Simulation summary

compound; symmetry; case; method; S (600 K, doping 1e+18 cm⁻³) [μV K⁻¹]; S (600 K, doping 1e+19 cm⁻³) [μV K⁻¹]; S (600 K, doping 1e+20 cm⁻³) [μV K⁻¹]; S (600 K, doping 1e+21 cm⁻³) [μV K⁻¹]
Ba3SrSi2O8; P-3m1; electrons; HSE06 + spin-orbit coupling; -542; -351; -208; -111